Simulation summary

dissociation step *CCHCCO → *CCHC + *CO on the (10-11) facet of Ru / harmonic transition-state theory on optB88-vdW//rev-vdW-DF2 (remark: the same calculation in rev-vdW-DF2 missed its lab check on barriers) / log10 of the forward rate constant in s⁻¹ (200 °C): 9.4 / log10 of the forward rate constant in s⁻¹ (300 °C): 10.0 / log10 of the forward rate constant in s⁻¹ (400 °C): 10.5 / log10 of the backward rate constant in s⁻¹ (300 °C, per site at unit coverages): 3.5
dissociation of adsorbed Mo(NH3)(OH) into adsorbed MoO(NH3) and H on Mo/N-terminated β-Mo2N(001) / harmonic transition-state theory on rev-vdW-DF2 (remark: this method missed its lab check on barriers) / log10 of the forward rate constant in s⁻¹ (200 °C): 4.6 / log10 of the forward rate constant in s⁻¹ (300 °C): 6.0 / log10 of the forward rate constant in s⁻¹ (400 °C): 7.1 / log10 of the backward rate constant in s⁻¹ (300 °C, per site at unit coverages): -1.6
elementary step NH3* + * → NH2* + H* on Co(0001) / harmonic transition-state theory on rev-vdW-DF2 (remark: this method missed its lab check on barriers) / log10 of the forward rate constant in s⁻¹ (200 °C): 2.2 / log10 of the forward rate constant in s⁻¹ (300 °C): 4.0 / log10 of the forward rate constant in s⁻¹ (400 °C): 5.3 / log10 of the backward rate constant in s⁻¹ (300 °C, per site at unit coverages): 3.0 / log10 of the reaction probability per collision from the gas (300 °C): -4.2
the reaction CH3C(O)O* → CH3CO* + O* on Rh(111) / harmonic transition-state theory on RPBE//rev-vdW-DF2 / log10 of the forward rate constant in s⁻¹ (200 °C): -2.8 / log10 of the forward rate constant in s⁻¹ (300 °C): -0.2 / log10 of the forward rate constant in s⁻¹ (400 °C): 1.6 / log10 of the backward rate constant in s⁻¹ (300 °C, per site at unit coverages): 3.6
formation of cyclo[CH2CH2CH2CHCH2CH2CHCH]* and H* from cyclo[CH2CH2CH2CH2CH2CH2CHCH]* on the IrAl(110) facet with Al/Ir termination / harmonic transition-state theory on rev-vdW-DF2 (remark: this method missed its lab check on barriers) / log10 of the forward rate constant in s⁻¹ (200 °C): 0.7 / log10 of the forward rate constant in s⁻¹ (300 °C): 2.7 / log10 of the forward rate constant in s⁻¹ (400 °C): 4.2 / log10 of the backward rate constant in s⁻¹ (300 °C, per site at unit coverages): 5.2 / log10 of the reaction probability per collision from the gas (300 °C): -1.9
dissociation step *Ir(CO)4 → *Ir(CO)3 + *CO on the (111) facet of Ir / harmonic transition-state theory on RPBE//rev-vdW-DF2 (remark: a ligand is bound by another atom than usual) / log10 of the forward rate constant in s⁻¹ (200 °C): 13.0 / log10 of the forward rate constant in s⁻¹ (300 °C): 13.0 / log10 of the forward rate constant in s⁻¹ (400 °C): 13.0
dissociation of surface-bound cyclo[C(CCH3)CHCHCHCH] into cyclo[C(CCH3)CCHCHCH]* and H* on CoSi2(111) terminated by Si / harmonic transition-state theory on r²SCAN+rVV10//rev-vdW-DF2 (remark: the same calculation in rev-vdW-DF2 missed its lab check on barriers) / log10 of the forward rate constant in s⁻¹ (200 °C): 9.1 / log10 of the forward rate constant in s⁻¹ (300 °C): 9.9 / log10 of the forward rate constant in s⁻¹ (400 °C): 10.4 / log10 of the backward rate constant in s⁻¹ (300 °C, per site at unit coverages): 8.7
dissociation of adsorbed CH3CHCHC into adsorbed CH3CCHC and H on the Ni/Si-terminated NiSi(111) surface / harmonic transition-state theory on r²SCAN+rVV10//rev-vdW-DF2 (remark: the same calculation in rev-vdW-DF2 missed its lab check on barriers) / log10 of the forward rate constant in s⁻¹ (200 °C): 6.3 / log10 of the forward rate constant in s⁻¹ (300 °C): 7.5 / log10 of the forward rate constant in s⁻¹ (400 °C): 8.4 / log10 of the backward rate constant in s⁻¹ (300 °C, per site at unit coverages): 1.8